First-principles data

With r²SCAN+rVV10, we obtain for the reaction Si-O + HBr → Si-Br + H-O of one molecule with one Si-O bond in organosilicate glass (SiCOH) with one methyl group to three Si (modelled as Si30C10O55H30) (at one 1.63 Å bond picked as typical, with the attacked Si bonded to 3 O and 1 C, and the leaving O to 2 Si at an angle of 144° to the bond, in the product) (remark: the glass is a bond-switching model; the attacked bond doesn't fully break) a Si–O distance (attacked atom to leaving atom) of 1.83 Å, an internuclear distance r between the attacked silicon and the bromine of the attacking molecule of 2.46 Å, a Br–H distance (Br from the molecule, H the transferred atom) of 3.86 Å and an O(leaving)–H(transferred) distance of 0.98 Å. With r²SCAN+rVV10, we obtain for the reaction Si-O + HBr → Si-Br + H-O of one molecule with one Si-O bond in amorphous Si4O5N2 (at one 1.64 Å bond picked as typical, with the attacked Si bonded to 3 O and 1 N, and the leaving O to 2 Si at an angle of 117° to the bond, at the transition state) (remark: a learned potential made the glass) a Si–O distance (attacked atom to leaving atom) of 1.81 Å, an internuclear distance r between the attacked silicon and the bromine of the attacking molecule of 2.84 Å, a Br–H distance (Br from the molecule, H the transferred atom) of 1.78 Å and an O(leaving)–H(transferred) distance of 1.07 Å. With r²SCAN+rVV10, we obtain for the reaction Si-O + HBr → Si-Br + H-O of one molecule with one Si-O bond in a-SiOₓ (x = 1.75, Si40O70 model) (at one 1.62 Å bond picked as typical, with the attacked Si bonded to 4 O, and the leaving O to 2 Si at an angle of 127° to the bond, at the transition state) (remark: the glass is a bond-switching model; the attacked bond doesn't fully break) a Si–O distance (attacked atom to leaving atom) of 1.84 Å, an internuclear distance r between the attacked silicon and the bromine of the attacking molecule of 2.63 Å, a Br–H distance (Br from the molecule, H the transferred atom) of 2.01 Å and an O(leaving)–H(transferred) distance of 1.01 Å. Calculations on the reaction Si-O + HBr → Si-Br + H-O of one molecule with one Si-O bond in SiO2 glass with six Si atoms per OH group (represented by Si36O75H6) (at one 1.61 Å bond picked for a low product, with the attacked Si bonded to 4 O, and the leaving O to 2 Si at an angle of 141° to the bond, with the molecule beside it, before it reacts) with r²SCAN+rVV10 (remark: the glass is a bond-switching model) yield a Si–O distance (attacked atom to leaving atom) of 1.62 Å, an internuclear distance r between the attacked silicon and the bromine of the attacking molecule of 3.76 Å, a Br–H distance (Br from the molecule, H the transferred atom) of 1.43 Å and an O(leaving)–H(transferred) distance of 2.28 Å. Calculations on the reaction Si-O + HCl → Si-Cl + H-O of one molecule with one Si-O bond in a-SiOₓ (x = 1.5, Si44O66 model) (at one 1.66 Å bond picked for a low transition state, with the attacked Si bonded to 3 O and 1 Si, and the leaving O to 2 Si at an angle of 121° to the bond, in the product) with r²SCAN+rVV10 (remark: the glass is a bond-switching model) yield a Si–O distance (attacked atom to leaving atom) of 3.52 Å, an internuclear distance r between the attacked silicon and the chlorine of the attacking molecule of 2.09 Å, a Cl–H distance (Cl from the molecule, H the transferred atom) of 2.12 Å and an O(leaving)–H(transferred) distance of 0.97 Å. With r²SCAN+rVV10, we obtain for the reaction Si-O + H2S → Si-SH + H-O of one molecule with one Si-O bond in vitreous La2Si2O7 (at one 1.66 Å bond picked as typical, with the attacked Si bonded to 4 O, and the leaving O to 2 Si at an angle of 118° to the bond, at the transition state) (remark: a learned potential made the glass; other bonds change too; the highest of 2 saddles; a higher saddle may lie on the way) a Si–O distance (attacked atom to leaving atom) of 2.41 Å, an internuclear distance r between the attacked silicon and the sulfur of the attacking molecule of 2.19 Å, a S–H distance (S from the molecule, H the transferred atom) of 2.74 Å and an O(leaving)–H(transferred) distance of 0.99 Å. Calculations on the reaction Si-O + CH3OH → Si-OCH3 + H-O of one molecule with one Si-O bond in organosilicate glass (SiCOH) with CH2 as a quarter of its bridges (modelled as Si32C16O48H32) (at one 1.64 Å bond picked for a low transition state, with the attacked Si bonded to 3 O and 1 C, and the leaving O to 2 Si at an angle of 131° to the bond, with the molecule beside it, before it reacts) with r²SCAN+rVV10 (remark: the glass is a bond-switching model) yield a Si–O distance (attacked atom to leaving atom) of 1.64 Å, an internuclear distance r between the attacked silicon and the oxygen of the attacking molecule of 5.31 Å, an O–H distance (O from the molecule, H the transferred atom) of 0.97 Å and an O(leaving)–H(transferred) distance of 5.43 Å. With r²SCAN+rVV10, we obtain for the reaction Si-O + HCl → Si-Cl + H-O of one molecule with one Si-O bond in borophosphosilicate glass (Si28B6P4O75, B:P:Si = 3:2:14) (at one 1.62 Å bond picked for a low transition state, with the attacked Si bonded to 4 O, and the leaving O to 2 Si at an angle of 137° to the bond, in the product) (remark: the glass is a bond-switching model) a Si–O distance (attacked atom to leaving atom) of 3.18 Å, an internuclear distance r between the attacked silicon and the chlorine of the attacking molecule of 2.06 Å, a Cl–H distance (Cl from the molecule, H the transferred atom) of 2.21 Å and an O(leaving)–H(transferred) distance of 0.97 Å.